Formula  Symmetry  Case  Theory  Remark  Surface energy γ [J/m²]
LaB₆ (lanthanum hexaboride)  No. 221  (111) face, t_film = 9.5 Å  DFT (PBEsol)  -  1.78
Ba₂S₃ (110)  No. 109  t_film = 8.3 Å  DFT (LDA)  doubtful: it includes the strain energy of another functional's geometry  0.48
AgCoAl (110)  No. 107  t_film = 12.2 Å  DFT (PBEsol)  -  1.75
Pd₂SiGe (010)  No. 26  t_film = 12.3 Å  DFT (PBEsol)  -  1.77
AuNiPdSn  P3m1  (11-20) surface, 8.0 Å film  DFT (PBEsol)  -  1.19
γ-TiAl  P4/mmm  (110) surface, 12.0 Å film  DFT (LDA)  -  1.91
CsI3  Pnma  (010) surface, 13.6 Å film  DFT (LDA)  doubtful: it includes the strain energy of another functional's geometry  0.12
tetragonal LaVO4  I41/amd  (110) surface, 7.9 Å film  PET-MAD-S 1.6+D3(BJ) (machine-learned potential)  -  0.93